Calculated properties

* LaNiP (lanthanum nickel phosphide) [P63/mmc]: DFT (r2SCAN) vibrational contribution to the free energy at 50 K 31 meV per atom, vibrational contribution to the free energy at 100 K 28 meV per atom, vibrational contribution to the free energy at 200 K 9 meV per atom, vibrational contribution to the free energy at 298 K -20 meV per atom, vibrational contribution to the free energy at 600 K -154 meV per atom, vibrational contribution to the free energy at 1000 K -390 meV per atom
* Nb2Co2AlBi [I-42d], at 300 K: DFT (r2SCAN) percentage ratio of third-order to harmonic forces under classical thermal sampling 11, 100 × τ_4ph⁻¹/τ_total⁻¹ for heat-carrying modes 2, tunnelling contribution as a percentage of thermal conductivity 2
* K3ErV2O8 [P-3m1], electrons: r2SCAN with spin–orbit coupling thermopower S with 1e+18 carriers/cm³ at 900 K -770 μV/K, thermopower S with 1e+19 carriers/cm³ at 900 K -572 μV/K, thermopower S with 1e+20 carriers/cm³ at 900 K -375 μV/K, thermopower S with 1e+21 carriers/cm³ at 900 K -186 μV/K
* SrY2S4 (strontium yttrium sulfide) [Pnma], p-type carriers: r2SCAN with spin–orbit coupling thermopower S with 1e+18 carriers/cm³ at 600 K 614 μV/K, thermopower S with 1e+19 carriers/cm³ at 600 K 417 μV/K, thermopower S with 1e+20 carriers/cm³ at 600 K 227 μV/K, thermopower S with 1e+21 carriers/cm³ at 600 K 89 μV/K
* Sc3ZrO6 (scandium zirconium oxide) [P21/m]: DFT (r2SCAN) average phonon frequency 364 cm-1, equivalent Debye temperature for the first phonon frequency moment 698 K, largest phonon band gap 0 cm-1, ZPE 67.7 meV per atom, constant-volume specific heat capacity at 298 K 0.593 J g⁻¹ K⁻¹
* RhPd4Zn5 intermetallic [P4/mmm]: DFT (r2SCAN) ρ(300 K) 6.4 μΩ cm
* arsenic trioxide [P21]: r2SCAN+rVV10 and r2SCAN single-crystal elastic constant C44 8.7 GPa, single-crystal elastic constant C55 12.1 GPa, single-crystal elastic constant C66 25.8 GPa, single-crystal elastic constant C15 -5.3 GPa, single-crystal elastic constant C25 2.4 GPa, single-crystal elastic constant C35 -3.2 GPa
* Cs2KRhC6N6 [P21/c], conduction electrons: r2SCAN with spin–orbit coupling (remark: The electrons are so heavy that they may hop rather than move in bands, which the calculation assumes) thermopower S with 1e+18 carriers/cm³ at 900 K -789 μV/K, thermopower S with 1e+19 carriers/cm³ at 900 K -591 μV/K, thermopower S with 1e+20 carriers/cm³ at 900 K -392 μV/K, thermopower S with 1e+21 carriers/cm³ at 900 K -187 μV/K
* CaPt5 [P6/mmm]: DFT (r2SCAN) pressure coefficient of the highest-frequency mode 3.3 cm-1/GPa, −d ln ω_max/d ln V 2.65, lowest mode gamma of vibrations at 50 cm-1 or higher -2.7, incompressibility 183 GPa
* calcium tantalum oxynitride [Pmc21], T/K = 600: DFT (r2SCAN) median mean free path (MFP) of heat-conducting phonons 6.0 nm, median group velocity v_g of the heat carriers 3.1 km s⁻¹, median relaxation time of heat-carrying phonons 2.3 ps
* Cs2Te3 (cesium telluride) [Cmc21], p-type carriers: r2SCAN with spin–orbit coupling (remark: The undoped crystal's own electrons and holes change the coefficient by 10 μV/K or more up to 10¹⁸ per cm³ at 600 K and up to 10¹⁹ at 900 K, and the second set's often at heavier doping and lower temperature too. Those values, of which some even have their sign reversed, hang on the gap, and on giving electrons and holes the same relaxation time. r2SCAN usually makes a gap too narrow. HSE06 gives these bands a gap of 1.08 eV) thermopower S with 1e+18 carriers/cm³ at 600 K 525 μV/K, thermopower S with 1e+19 carriers/cm³ at 600 K 535 μV/K, thermopower S with 1e+20 carriers/cm³ at 600 K 339 μV/K, thermopower S with 1e+21 carriers/cm³ at 600 K 138 μV/K
* Bi2Ba2O2Se3 [C2/m], conduction electrons: HSE06 with spin–orbit coupling max. power factor/τ (T = 300 K) 16 ×10¹⁰ W/(m K² s), max. power factor/τ (T = 600 K) 28 ×10¹⁰ W/(m K² s), max. power factor/τ (T = 900 K) 35 ×10¹⁰ W/(m K² s)